{"compound": "tetragonal Ba6 O18 Ta3 W1 Zn2", "space_group": "I4/mmm, tetragonal", "system": "point defect Vac_{O}×", "method": "r²SCAN", "change in net spin moment caused by a single vacancy [Bohr magnetons]": 2}
{"compound": "cubic Fe16 Li12 O32 Si1", "space_group": "P4̄3m, cubic", "method": "r²SCAN+U", "max. atomic moment [Bohr magnetons]": 4.01, "μ_0M_s [T]": 0.80, "energy change from FM to the most stable non-FM ordering [meV per magnetic atom]": -8}
{"compound": "tetragonal Na1 Pd4 Si4 Sr1", "space_group": "P4/mmm, tetragonal", "method": "r²SCAN", "shear modulus [GPa]": 38, "E-modulus [GPa]": 102}
{"compound": "RbBa3Pt8", "space_group": "R3m", "method": "r²SCAN", "atomic volume [Å3/atom]": 21}
{"compound": "trigonal Au1 Pt1 Sn2", "space_group": "P3̄m1, trigonal", "method": "r²SCAN+rVV10", "shear modulus [GPa]": 29, "E-modulus [GPa]": 79}
{"compound": "orthorhombic Ge1 S1", "space_group": "Cmcm, orthorhombic", "method": "r²SCAN+rVV10", "magnetization M [Bohr magnetons per atom]": 0.0}
{"compound": "V3AuC2", "space_group": "R-3m", "method": "r²SCAN", "theoretical band gap [eV]": 0.0}
{"compound": "trigonal Co1 Pd1 Pt1", "space_group": "P3̄m1, trigonal", "method": "r²SCAN", "ρ_calc [g cm⁻³]": 14.26, "signed distance to the hull of all other phases (positive above) [meV atom⁻¹]": 59, "crystal binding energy relative to isolated atoms [eV/atom]": 4.88, "DOS at the Fermi level [per eV per atom]": 0.85}
{"compound": "monoclinic B2 S3", "space_group": "Cm, monoclinic", "method": "vdW-DF3-opt2", "sliding energy barrier [meV Å⁻²]": 1.63, "sliding energy barrier (higher value if there are two interlayer gaps) [meV Å⁻²]": 1.63}
{"compound": "rhombohedral Lu1 O3 Ti1", "space_group": "R3̄, rhombohedral", "method": "HSE", "theoretical band gap [eV]": 2.5}
{"compound": "tetragonal Ir3 Ni1 Si2", "space_group": "P4̄m2, tetragonal", "system": "(112) surface plane, spin-restricted", "method": "r²SCAN", "vacuum work function [eV]": 5.1}
{"compound": "KTa8C8", "space_group": "I4/mmm", "system": "interstitial He", "method": "r²SCAN", "binding energy (BE) of one additional He atom [eV]": -0.72, "volume change on inserting one He atom [Å^3]": 1.0, "change in total magnetization of the cell upon insertion of one He atom [Bohr magnetons]": 0.00}
{"compound": "monoclinic As3 Ga1 O9", "space_group": "P2₁/c, monoclinic", "method": "r²SCAN", "magnetization M [Bohr magnetons per atom]": 0.0}
{"compound": "Ge3Si", "space_group": "P3m1", "system": "(01-12) surface", "method": "r²SCAN+rVV10", "remark": "may be polar", "surface energy γ [J m⁻²]": 1.4}
{"compound": "TiW2O6", "space_group": "P42/mnm", "system": "(110) surface", "method": "r²SCAN", "vacuum work function [eV]": 5.2}
{"compound": "monoclinic Au4 Ir1 Pd11 Sb4 Sn12", "space_group": "Cm, monoclinic", "system": "(201̄) surface plane", "method": "r²SCAN", "surface energy γ [J m⁻²]": 0.9}